| compound | symmetry | case | functional | result |
|---|---|---|---|---|
| L10 IrMn | #123 | +1.5% uniaxial strain parallel to [001] | r²SCAN | calculated band-gap energy 0.00 eV |
| Ba4Au | Pm-3m | - | HSE06 | V/N 57.8 Å3/atom |
| Mn3V2O8 | #2 | - | PBEsol | lowest ω_opt(Γ) (< 0 if imaginary) -43.70 1/cm |
| La6Al2O | #225 | uniaxial [110] strain of +1.5%, laterally clamped | PBEsol | DOS within ~0.2 eV of EF 1.057 states/eV per atom; elastic strain energy 1.426 meV atom⁻¹; axial stress under uniaxial loading (tensile positive) 1.112 GPa |
| Mg3ZnSe4 | R-3m | - | PET-OMAD-S (machine-learned potential) | GH 37.44 GPa; VRH Young's modulus 94.57 GPa; elastic stiffness coefficient c11 115.4 GPa; elastic stiffness coefficient c12 43.74 GPa; elastic stiffness coefficient c13 40.24 GPa; elastic stiffness coefficient c33 118.8 GPa |
| Cu3PS4 | #215 | - | HSE06 | lowest ω_opt(Γ) (< 0 if imaginary) 69.70 1/cm |
| La5NaS8 | #82 | - | SCAN | electron effective mass 0.73 m0 |
| ordered Ta5Mo0.5W0.5 | #12 | - | BEEF-vdW | DOS within ~0.4 eV of EF 1.170 states/eV per atom; Ta5Mo–Ta5W mixing energy (P2/m endmembers as reference) 0.115 meV atom⁻¹ |
| Pb4SSe2Te | R3m | - | SevenNet-l3i5 (machine-learned potential) | elastic stiffness coefficient c44 32.86 GPa; Poisson's ratio (Voigt–Reuss–Hill average) 0.291; longitudinal sound velocity vl (polycrystalline) 3.064 km/s; aggregate shear-wave velocity VS 1.662 km/s; θD from elastic constants 176.6 K |
| Ti2InN MAX phase | - | - | AM05 | formation energy -1.29 eV/atom |
| Cs2SrMgBi2 | #115 | - | LAK | calculated band-gap energy 0.64 eV |
| B3As2Sb | #44 | - | MACE-MPA-0 (machine-learned potential) | V/N 15.2 Å3/atom |